DFT results

| crystal | case | method | remark | macroscopic migration barrier, highest saddle on the easiest long-range path minus deepest-site energy, q = +1 [eV] |
|---|---|---|---|---|
| interstitial H in amorphous InGaZnO4 of low density (5.53 g/cm³) | 168-atom sample no. 4 | r²SCAN | a learned potential made the glass; the activation energy is too high, to judge by measurements; corrected for the glass's own relaxation | 1.39 |